First-principles data

magnesium monoxide in Fm-3m, (Ti_Mg + N_O) complex, charge +2, spin 1/2, about C2v symmetry, nucleus: Ti with 5 O at 1.98 to 2.01 Å and 1 N at 2.00 Å, part of the defect, 2.0 Å from the atom with the most spin | HSE | N↑ − N↓ in the atom's Voronoi cell: -0.020 electrons | s-projected spin magnetization within the atom's PAW sphere: -0.002 electrons | p-orbital spin population in the atom's PAW sphere: -0.003 electrons | atomic d spin population ρd (PAW sphere): -0.021 electrons
C-type yttrium sesquioxide, (Al_Y + Al_Y) complex, charge +1, spin 1/2, on the Y site with 6 O at a mean 2.28 Å and the Y site with 6 O at a mean 2.28 Å, about C1 symmetry, nucleus: Y with 6 O at 2.24 to 2.34 Å, 3.83 Å from the atom with the most spin | r²SCAN on HSE06 geometries (remark: a lower, rearranged state exists) | N↑ − N↓ in the atom's Voronoi cell: -0.001 electrons